Calculated properties

amorphous SiO2 with 4.1 OH per nm², H2 adsorbed on a full inhibitor layer of 1,2,4-triazole (bound by triazole + OH* → C2H2N3* + H2O; 3.4 per nm²), 1.45 nm² cell, gas at 10 Pa
functional: transition-state theory on HSE06-D3(BJ)//r²SCAN+rVV10
remark: r2SCAN+rVV10 missed its lab check on layers' densities and losses; one patch of a glass that a learned potential made; the slab has a lower form
log10 θeq of the intact molecule at 250 °C, neglecting reactions: -7.6